First-principles data

Calculations on a Cr substitutional on Ga (CrGa) in wurtzite gallium nitride (charge -1, spin 2, about C3v symmetry, nucleus: N with 4 Ga at 1.93 to 1.96 Å, 4.95 Å from the atom with the most spin, mean of 6 alike) with HSE06 yield an isotropic ¹⁴N hyperfine coupling a of 0.97 MHz, an axial ¹⁴N hyperfine coupling b (A∥ = a + 2b) of 0.09 MHz, a quadrupole coupling eQVzz/h of ¹⁴N of -0.30 MHz, a field-gradient asymmetry η of 0.18, a net spin on the atom (in its Voronoi cell) of 0.005 electrons and a net s spin on the atom (in its PAW sphere) of 0.001 electrons. With HSE06, we obtain for Be on B's site next to a vacancy of B in h-BN [P63/mmc] (at the measured lattice, charge -1, spin 1/2, about C1 symmetry, nucleus: N with 3 B at 1.43 to 1.44 Å, 2.39 Å from the atom with the most spin) an isotropic ¹⁴N hyperfine coupling a of 12.4 MHz, an axial ¹⁴N hyperfine coupling b (A∥ = a + 2b) of 2.55 MHz, a quadrupole coupling eQVzz/h of ¹⁴N of -0.28 MHz, a field-gradient asymmetry η of 0.31, a net spin on the atom (in its Voronoi cell) of 0.039 electrons and a net s spin on the atom (in its PAW sphere) of 0.005 electrons. Calculations on the Si-O pair (SiAl–ON) in wurtzite aluminum nitride [P63mc, #186] (charge -1, spin 1/2, about Cs symmetry, nucleus: N with 4 Al at 1.88 to 1.90 Å, 3.62 Å from the atom with the most spin, mean of 2 alike) with r2SCAN on HSE06 geometries (remark: in a test radical the isotropic part was over 25% off the all-electron value) yield an isotropic ¹⁴N hyperfine coupling a of 19.3 MHz and an axial ¹⁴N hyperfine coupling b (A∥ = a + 2b) of 1.32 MHz. With r2SCAN on HSE06 geometries, we obtain for the N-N pair (NO–NO) in argutite (germanium dioxide) (charge 0, spin 1, about C2h symmetry, nucleus: N with 3 Ge at 1.91 to 1.94 Å, part of the defect and with the most spin, mean of 2 alike) (remark: in a test radical the isotropic part was over 25% off the all-electron value) an isotropic ¹⁴N hyperfine coupling a of 30.1 MHz and an axial ¹⁴N hyperfine coupling b (A∥ = a + 2b) of 21.0 MHz.